{"compound": "AuGeNbO5", "space_group": "P3, #143", "method": "r²SCAN", "calculated density [g/cc]": 7.66, "decomposition energy (negative if stable) [meV atom⁻¹]": 86, "cohesive energy (E_coh) [eV/atom]": 5.37}
{"compound": "InLiSe2", "space_group": "Pmc21, #26", "experiment": "InLiSe2 (orthorhombic, Pna21): density 4.47 g/cm³", "method": "r²SCAN+rVV10", "calculated density [g/cc]": 4.50, "decomposition energy (negative if stable) [meV atom⁻¹]": -53, "cohesive energy (E_coh) [eV/atom]": 3.44}
{"compound": "Fe2Ge2La", "space_group": "I4/mmm, #139", "method": "r²SCAN", "calculated density [g/cc]": 7.17, "cohesive energy (E_coh) [eV/atom]": 4.64, "DOS(E_F) [per eV per atom]": 0.552}
{"compound": "MgTiTe", "space_group": "P4/nmm", "method": "r²SCAN+rVV10", "calculated density [g/cc]": 5.25, "decomposition energy (negative if stable) [meV atom⁻¹]": 225, "cohesive energy (E_coh) [eV/atom]": 3.54, "DOS(E_F) [per eV per atom]": 0.56}
{"compound": "Nb2Mo2Mn8InAlSn2", "space_group": "P4/mmm", "method": "r²SCAN", "calculated density [g/cc]": 7.77, "decomposition energy (negative if stable) [meV atom⁻¹]": 61, "cohesive energy (E_coh) [eV/atom]": 3.97, "DOS(E_F) [per eV per atom]": 0.45}
{"compound": "Cu3GeO9Si2", "space_group": "P21/m, #11", "method": "r²SCAN+U", "calculated density [g/cc]": 4.36, "decomposition energy (negative if stable) [meV atom⁻¹]": 30}
{"compound": "CoNiSi4", "space_group": "R-3m, #166", "method": "r²SCAN", "calculated density [g/cc]": 5.03, "decomposition energy (negative if stable) [meV atom⁻¹]": -25, "cohesive energy (E_coh) [eV/atom]": 5.10, "DOS(E_F) [per eV per atom]": 0.17}
{"compound": "As2Au2Ni", "space_group": "P-1, #2", "method": "r²SCAN+rVV10", "calculated density [g/cc]": 12.03, "decomposition energy (negative if stable) [meV atom⁻¹]": 34, "cohesive energy (E_coh) [eV/atom]": 3.88, "DOS(E_F) [per eV per atom]": 0.24}